Q: What does a learned potential (on structures that it relaxed and DFT didn't) give for SrAl2O4 in P63 (ion: Ag, by: interstitial, directions: 1)?
A: The MLIP migration barrier of interstitial Ag along the lowest-energy path is 1.57 eV.